Computed values

A neutral vacant Ti site (site 1 of 3) in tetragonal AlCu₂Ti (No. 99) (pure-element reservoirs, 48-atom supercell) was studied in r2SCAN+D3(BJ), where its formation energy equals 1.99 eV.
Neutral interstitial Sr in orthorhombic ordered Sr₀.₅Ca₀.₅Ag (No. 51) (pure-element reservoirs, 32-atom supercell) was studied in SG4 (remark: doubtful: it includes the strain energy of another functional's geometry), where its formation energy equals 2.11 eV.
Within DFT (PBEsol), a neutral vacant Sc site (site 2 of 2) in trigonal GaIn₂N₆Sc₃ (No. 164) (pure-element reservoirs, 36-atom supercell) (remark: doubtful) is found to have a formation energy of 9.70 eV.
Within HSE06 hybrid DFT, a neutral vacant O site (site 1 of 7) in monoclinic Ba₂O₁₃Zr₆ (No. 12) (pure-element reservoirs, 42-atom supercell) (remark: doubtful: it includes the strain energy of another functional's geometry) is found to have a formation energy of 5.95 eV.
A neutral vacant Cr site in rhombohedral Ag₂Cr₃S₈Ta (No. 166) (pure-element reservoirs, 28-atom supercell) was studied in PET-OMat-S (machine-learned potential), where its formation energy equals 3.31 eV.
A neutral C interstitial in GeSi7C7Sn (Pmm2) (32-atom cell, from the pure elements) was studied in DFT (PBEsol) (remark: doubtful), where its formation energy equals 3.21 eV.
A neutral vacant Sb site (site 1 of 4) in monoclinic ordered InAs₀.₂Sb₀.₈ (No. 8) (pure-element reservoirs, 30-atom supercell) was studied in SG4 (remark: doubtful: it includes the strain energy of another functional's geometry), where its formation energy equals 2.20 eV.
Within HSE06 hybrid DFT, a neutral Ta-on-W antisite defect (site 1 of 2) in monoclinic N₅TaW₄ (No. 8) (pure-element reservoirs, 30-atom supercell) (remark: doubtful: it includes the strain energy of another functional's geometry) is found to have a formation energy of -2.62 eV.
Within DFT (PBEsol), a neutral vacant Ru site in tetragonal Ir₃RuSc₄ (No. 139) (pure-element reservoirs, 32-atom supercell) is found to have a formation energy of 1.35 eV.
A neutral interstitial O atom in orthorhombic AlB₄Cr₂V (No. 47) (pure-element reservoirs, 32-atom supercell) was studied in r2SCAN+rVV10, where its formation energy equals -1.64 eV.
Within PET-OMAD-S (machine-learned potential), a neutral Zr-on-Ta antisite defect (site 2 of 2) in monoclinic HfN₆Ta₂Zr₃ (No. 8) (pure-element reservoirs, 36-atom supercell) is found to have a formation energy of -1.23 eV.
A neutral vacant Ge site (site 1 of 2) in trigonal ordered Ge₀.₂₅Si₀.₇₅ (No. 157) (supercell of 72 atoms, under silicon-rich conditions) was studied in SevenNet-0 (machine-learned potential), where its formation energy equals 2.51 eV.